First-principles data

Ta2MoCo (P4/mmm) | r2SCAN | plasma frequency: 4.46 eV | Fermi velocity vF (rms): 4.65 ×10⁵ m/s | ρ0λ product: 12.9 ×10⁻¹⁶ Ω m² | minimum unscreened plasma frequency: 4.45 eV | highest plasma frequency ωp in any direction: 4.48 eV | electrical resistivity times electron mean free path (ρ·λ) for transport along the best axis: 12.8 ×10⁻¹⁶ Ω m²
Sr2PdHfO6 (P21/c) | r2SCAN | elastic constant C46: -3.6 GPa
TiCo2Zn (Fm-3m, no. 225) | r2SCAN | ΔEf: -0.29 eV atom⁻¹
ZrRh2Zn (Fm-3m, no. 225) | r2SCAN | calculated bandgap: 0.00 eV
CrNb2O6 (C2/m, no. 12) | r2SCAN+U | effective mass of electrons: 2.80 m0
KMgGaF6 (Imma, no. 74) | HSE06 | calculated bandgap: 7.91 eV
Mn5Ti(PO4)6 (P1, no. 1) | r2SCAN+U | elastic constant C44: 58.5 GPa | elastic constant C55: 56.8 GPa | elastic constant C66: 43.1 GPa | elastic constant C14: -0.2 GPa | elastic constant C15: -1.5 GPa | elastic constant C16: -0.8 GPa
CsRbGd2O4 (P-6m2, no. 187) | r2SCAN shifted to the HSE06 gap | direct absorption onset at α = 1 μm⁻¹: 4.66 eV | calculated absorption onset energy minus bandgap: 0.22 eV | direct absorption onset at α = 10 μm⁻¹: 5.55 eV | α at 589 nm (direct transitions only): 0.00 per μm | ideal solar cell efficiency η (thickness L = 0.5 μm, direct absorption): 0.0 %